The band of the antisymmetric Si-N stretch of NH bonded to two Si (one mode per cell) at the reacting site after the step N-H* + SiMe3Cl → N-SiMe2Cl* + CH4 on NH2/NH-terminated β-Si3N4(0001) (6.0 NH2 nm⁻², 6.0 NH nm⁻²) (1.5 nm² supercell) was studied in HSE06-D3(BJ) (remark: such values missed their lab check in r2SCAN+rVV10; the product may have lower forms), where its harmonic wavenumber equals 1032 cm-1. gaseous PbOF (name: fluorooxolead) was studied in ωB97X-D3(BJ), where its harmonic wavenumber (mode 1 of 3 in ascending order) equals 149 cm-1, its harmonic wavenumber (mode 2 of 3 in ascending order) equals 526 cm-1 and its harmonic wavenumber (mode 3 of 3 in ascending order) equals 546 cm-1. The Al-vacancy pair (Al_Y–V_Y) in cubic Y2O3 (Ia-3, cubic) (charge -3, C1 symmetry, local vibrational mode: the 2nd highest of 2 found about its light atoms, mostly of atoms other than the defect's Al) was studied in DFT-r2SCAN (remark: its lab check passed, but had no case like this), where its harmonic wavenumber equals 701 cm-1 and its harmonic wavenumber (¹⁸O in place of ¹⁶O at an O 1.82 Å from the defect's Al) equals 680 cm-1. Within HSE06 at r²SCAN's lattice, the Ge-N pair (Ge_Si–N_i) in Si (charge 0, Cs symmetry, local vibrational mode: the 2nd highest of 3 found about its light atoms) (remark: further local modes may be missing) is found to have a harmonic wavenumber (64-site cell, one k-point) of 781 cm-1.